First-principles data

formula  case  functional  remark  result
aqueous cleavage of the Si-As bond of SiH2(OH)-AsH2 (a cluster model of arsenic-doped silicon) by F⁻ with NH4⁺  3 additional explicit water molecules, 1 M preassociated etchant, associative pathway  LC-ωPBE-D3(BJ)/SMD//B3LYP-D4  this method missed its lab check  Gibbs energy barrier at 25 °C (largest rise from the reactants or any minimum reached first) 44.7 kJ/mol; log10 of the Eyring rate per bond in s⁻¹ (25 °C, 1 mol/L of preassociated etchant) 5.0
hydrogen interstitial in the subsurface region of Rh(100)  most favorable subsurface site in the 2.15–4.3 Å depth range for the most weakly adsorbed atom at a coverage of 10.4 H atoms per nm² (6 per supercell), the rest left on the surface  rev-vdW-DF2  this method missed its lab check on pure metals  energy relative to H on the surface 0.78 eV